First-principles data

Within transition-state theory on r²SCAN+rVV10, the reaction O-H* + Zr(NMe2)4 → O-Zr(NMe2)3* + HNMe2 (Zr(NMe2)4 = tetrakis(dimethylamido)zirconium) at a full inhibitor layer of (dimethylamino)trimethylsilane (bound by SiMe3(NMe2) + H* → SiC3H9* + C2H7N; 2.8 per nm²), less one molecule per cell, on non-crystalline SiO2 with 4.1 surface OH groups per square nanometer (supercell area 1.45 nm², p_gas = 10 Pa) (remark: not checked against measurements; one patch of a glass that a learned potential made; the slab has a lower form; with estimated vibrations) is found to have a −k_B d ln k_des/d(1/T) of the gaseous product at 250 °C of 0.72 eV, a log10 of the pre-exponential of the product desorption step in s⁻¹ at 250 °C of 17.4 and a log10[k_des(product) (s⁻¹)] at 250 °C of 10.4.
The reaction N-H* + Ru(dmpd)2 → N-Ru(dmpd)* + Hdmpd (Ru(dmpd)2 = bis(2,4-dimethylpentadienyl)ruthenium) on a-Si3N4 slab terminated by NH2 (4.3 nm⁻²) and NH (4.3 nm⁻²) (supercell area 1.16 nm², p_gas = 10 Pa) was studied in transition-state theory on r²SCAN+rVV10 (remark: not checked against measurements; its edge-sharing tetrahedra may be unusually reactive; one patch of a glass that a learned potential made; the slab has a lower form), where its −k_B d ln k_des/d(1/T) of the gaseous product at 250 °C equals 1.36 eV, its log10 of the pre-exponential of the product desorption step in s⁻¹ at 250 °C equals 20.3 and its log10[k_des(product) (s⁻¹)] at 250 °C equals 7.2.
The reaction Ru(tmm)(CO)3 → Ru(tmm)(CO)2* + CO (Ru(tmm)(CO)3 = tricarbonyl(trimethylenemethane)ruthenium) at a full inhibitor layer of bis(dimethylamino)dimethylsilane (bound by SiMe2(NMe2)2 + H* → SiC4H12N* + C2H7N; 1.7 per nm²), less one molecule per cell, on non-crystalline HfO2 with 6.7 surface OH groups per square nanometer (supercell area 1.19 nm², p_gas = 10 Pa) was studied in transition-state theory on ωB97M-V//r²SCAN+rVV10 (remark: not checked against measurements; one patch of a glass that a learned potential made; with estimated vibrations), where its −k_B d ln k_des/d(1/T) of the gaseous product at 250 °C equals 0.44 eV and its log10[k_des(product) (s⁻¹)] at 250 °C equals 9.7.